First-principles data

pyrite-type RhS2 by r²SCAN => EFG Vzz (Rh) -2.41 ×10²¹ V/m², ηQ(Rh) 0.05, EFG Vzz (S) 15.2 ×10²¹ V/m², ηQ(S) 0.01, S quadrupolar coupling magnitude 25.5 MHz, highest ν_NQR(S) 12.7 MHz
BaCaS2 (space group R-3m) by r2SCAN+rVV10 => EFG Vzz (Ba) -5.48 ×10²¹ V/m², ηQ(Ba) 0.00, Ba quadrupolar coupling magnitude 31.3 MHz, highest ν_NQR(Ba) 15.6 MHz, EFG Vzz (Ca) 0.74 ×10²¹ V/m², ηQ(Ca) 0.00
YMgNi17 (space group R3m) by r²SCAN => EFG Vzz (Y) 3.23 ×10²¹ V/m², ηQ(Y) 0.00, EFG Vzz (Mg) 0.50 ×10²¹ V/m², ηQ(Mg) 0.00, Mg quadrupolar coupling magnitude 2.40 MHz, highest ν_NQR(Mg) 0.719 MHz
Y12Co6Al (space group Im-3) by r²SCAN => EFG Vzz (Al) 0.00 ×10²¹ V/m²
NiGe14Si17 (space group Pm) by r²SCAN => EFG Vzz (Ni) 5.78 ×10²¹ V/m², ηQ(Ni) 0.49, Ni quadrupolar coupling magnitude 22.6 MHz, highest ν_NQR(Ni) 11.8 MHz
Sr2TeSe (space group R-3m) by r2SCAN+rVV10 => EFG Vzz (Se) -2.09 ×10²¹ V/m², ηQ(Se) 0.00
Li4ZnN3H3 (space group Imm2) by r²SCAN => EFG Vzz (Zn) -3.68 ×10²¹ V/m², ηQ(Zn) 0.19, Zn quadrupolar coupling magnitude 10.9 MHz, highest ν_NQR(Zn) 3.23 MHz
Sr3Ce2ThN6 (space group C2/m) by r²SCAN => EFG Vzz (Ce) 15.7 ×10²¹ V/m², ηQ(Ce) 0.00, EFG Vzz (Th) 41.9 ×10²¹ V/m², ηQ(Th) 0.01, Th quadrupolar coupling magnitude 3151 MHz, highest ν_NQR(Th) 945 MHz
Sr5Al2As6 (space group Pbam) by r2SCAN+rVV10 => EFG Vzz (Al) 2.26 ×10²¹ V/m², ηQ(Al) 0.00, Al quadrupolar coupling magnitude 8.00 MHz, highest ν_NQR(Al) 2.40 MHz
Sr2Pd4ZnAs3 (space group P-4m2) by r²SCAN => EFG Vzz (Sr) 0.55 ×10²¹ V/m², ηQ(Sr) 0.13, Sr quadrupolar coupling magnitude 4.03 MHz, highest ν_NQR(Sr) 0.671 MHz, EFG Vzz (Zn) 2.51 ×10²¹ V/m², ηQ(Zn) 0.00
Pd3Cd2In2 (space group R-3m) by r²SCAN => EFG Vzz (Cd) -7.48 ×10²¹ V/m², ηQ(Cd) 0.00, EFG Vzz (In) 11.9 ×10²¹ V/m², ηQ(In) 0.00, In quadrupolar coupling magnitude 222 MHz, highest ν_NQR(In) 37.0 MHz
Ni2RhGa (space group P4/mmm) by r²SCAN => EFG Vzz (Ni) 1.98 ×10²¹ V/m², ηQ(Ni) 0.29, Ni quadrupolar coupling magnitude 7.75 MHz, highest ν_NQR(Ni) 3.93 MHz, EFG Vzz (Rh) -6.15 ×10²¹ V/m², ηQ(Rh) 0.00
HfSe2S (space group P21/m) by r2SCAN+rVV10 => EFG Vzz (Hf) 6.53 ×10²¹ V/m², ηQ(Hf) 0.53, Hf quadrupolar coupling magnitude 532 MHz, highest ν_NQR(Hf) 111 MHz, EFG Vzz (S) -1.79 ×10²¹ V/m², ηQ(S) 0.93
CeYS2F2 (space group P4mm) by r²SCAN => EFG Vzz (Y) 2.20 ×10²¹ V/m², ηQ(Y) 0.16, EFG Vzz (F) -2.12 ×10²¹ V/m², ηQ(F) 0.22
C16H19IO3S (space group P-1) by r2SCAN+rVV10 => EFG Vzz (S) -2.71 ×10²¹ V/m², ηQ(S) 0.50, S quadrupolar coupling magnitude 4.54 MHz, highest ν_NQR(S) 2.36 MHz, EFG Vzz (I) 108 ×10²¹ V/m², ηQ(I) 0.03
RbErO2 (space group R-3m) by r²SCAN => EFG Vzz (Rb) -13.6 ×10²¹ V/m², ηQ(Rb) 0.00, Rb quadrupolar coupling magnitude 44.0 MHz, highest ν_NQR(Rb) 22.0 MHz, EFG Vzz (O) 0.102 ×10²¹ V/m², ηQ(O) 0.00
TiRh2Cd (space group P4/mmm) by r²SCAN => EFG Vzz (Ti) 2.76 ×10²¹ V/m², ηQ(Ti) 0.00, Ti quadrupolar coupling magnitude 16.5 MHz, highest ν_NQR(Ti) 3.53 MHz, EFG Vzz (Rh) -4.64 ×10²¹ V/m², ηQ(Rh) 0.00
VMoGaC (space group P-6m2) by r²SCAN => EFG Vzz (V) 0.57 ×10²¹ V/m², ηQ(V) 0.00, V quadrupolar coupling magnitude 0.717 MHz, highest ν_NQR(V) 0.154 MHz, EFG Vzz (Mo) 1.99 ×10²¹ V/m², ηQ(Mo) 0.00
Hf3TaC4 (space group R-3m) by r²SCAN => EFG Vzz (Ta) -6.30 ×10²¹ V/m², ηQ(Ta) 0.00, Ta quadrupolar coupling magnitude 483 MHz, highest ν_NQR(Ta) 104 MHz
NaLiAlTi(PO4)3 (space group C2) by r²SCAN => EFG Vzz (Ti) 0.69 ×10²¹ V/m², ηQ(Ti) 0.76, Ti quadrupolar coupling magnitude 4.10 MHz, highest ν_NQR(Ti) 0.826 MHz
Ca6As3P (space group P21/c) by r2SCAN+rVV10 => EFG Vzz (P) 2.31 ×10²¹ V/m², ηQ(P) 0.81
SrAuGa3 (space group Cmcm) by r²SCAN => EFG Vzz (Sr) 3.04 ×10²¹ V/m², ηQ(Sr) 0.13, Sr quadrupolar coupling magnitude 22.4 MHz, highest ν_NQR(Sr) 3.73 MHz
MgSb3 (space group Cmcm) by r2SCAN+rVV10 => EFG Vzz (Mg) -0.67 ×10²¹ V/m², ηQ(Mg) 0.48, Mg quadrupolar coupling magnitude 3.20 MHz, highest ν_NQR(Mg) 0.923 MHz
Hf6NiAs2 (space group P-62m) by r²SCAN => EFG Vzz (Ni) 6.54 ×10²¹ V/m², ηQ(Ni) 0.00, Ni quadrupolar coupling magnitude 25.6 MHz, highest ν_NQR(Ni) 12.8 MHz, EFG Vzz (As) -2.11 ×10²¹ V/m², ηQ(As) 0.00
CeNBr (space group P4/nmm) by r2SCAN+rVV10 => EFG Vzz (Ce) 14.7 ×10²¹ V/m², ηQ(Ce) 0.00, EFG Vzz (N) 0.41 ×10²¹ V/m², ηQ(N) 0.00, N quadrupolar coupling magnitude 0.203 MHz, highest ν_NQR(N) 0.152 MHz
BaSr2Al2 (space group Cmc21) by r2SCAN+rVV10 => EFG Vzz (Ba) -6.93 ×10²¹ V/m², ηQ(Ba) 0.11, Ba quadrupolar coupling magnitude 39.5 MHz, highest ν_NQR(Ba) 19.8 MHz
Ba2YMn2F11 (space group P32) by r2SCAN+U => EFG Vzz (Y) -9.32 ×10²¹ V/m², ηQ(Y) 0.39
Ni5ZnB2 (space group Immm) by r²SCAN => EFG Vzz (Zn) 3.72 ×10²¹ V/m², ηQ(Zn) 0.96, Zn quadrupolar coupling magnitude 11.0 MHz, highest ν_NQR(Zn) 2.92 MHz, EFG Vzz (B) -0.30 ×10²¹ V/m², ηQ(B) 0.33
HfNiCuAl (space group P63mc) by r²SCAN => EFG Vzz (Hf) -15.7 ×10²¹ V/m², ηQ(Hf) 0.00, Hf quadrupolar coupling magnitude 1282 MHz, highest ν_NQR(Hf) 275 MHz, EFG Vzz (Ni) 0.25 ×10²¹ V/m², ηQ(Ni) 0.00
Ti2RuGe2 (space group P4/mbm) by r²SCAN => EFG Vzz (Ti) -1.75 ×10²¹ V/m², ηQ(Ti) 0.94, Ti quadrupolar coupling magnitude 10.5 MHz, highest ν_NQR(Ti) 2.03 MHz, EFG Vzz (Ru) -2.04 ×10²¹ V/m², ηQ(Ru) 0.00
Sc2Pd3Cu (space group P-3m1) by r²SCAN => EFG Vzz (Cu) -0.65 ×10²¹ V/m², ηQ(Cu) 0.00, Cu quadrupolar coupling magnitude 3.46 MHz, highest ν_NQR(Cu) 1.73 MHz
Ca2PtGaO6 (space group P21/c) by r²SCAN => EFG Vzz (Ca) -2.36 ×10²¹ V/m², ηQ(Ca) 0.27, Ca quadrupolar coupling magnitude 2.33 MHz, highest ν_NQR(Ca) 0.495 MHz, EFG Vzz (Ga) -1.12 ×10²¹ V/m², ηQ(Ga) 0.51